First-principles data

The reaction O-SiH2Me* + NH3 → O-SiHMe(NH2)* + H2 (co-reactant's ligand exchange; following O-H* + SiH3Me → O-SiH2Me* + H2; the grafted Si is bonded to one O of the surface) on (101) face of α-cristobalite (SiO2) bearing 4.9 single silanols (≡Si–OH) per square nanometre (calculated in a cell of 1.63 square nanometers) was studied in rev-vdW-DF2//r2SCAN+rVV10 (remark: r2SCAN+rVV10 missed its lab check on barriers; a higher saddle may lie on the way), where its barrier height ΔE‡ referenced to the adsorbed reactant state equals 1.30 eV, its E(TS) − E(separated reactants) equals 0.56 eV and its reverse barrier from the adsorbed products equals 1.53 eV.